Compound; Case; Theory; Remark; ⁷¹Ga C_Q [MHz]
amorphous InGaZnO4; "Ga atom (bonded to 5 O; to 4 O without the defect; 3.17 Å from the defect) at an O vacancy (charge 0; the missing O was bonded to 2 Ga and 1 Zn; nearest metals Ga at 1.1 Å, Zn at 2.1 Å, Ga at 2.8 Å, Ga at 3.0 Å and Ga at 3.2 Å)"; HSE06 on r2SCAN geometries; "such values missed their lab check; a learned potential made the glass"; -12.9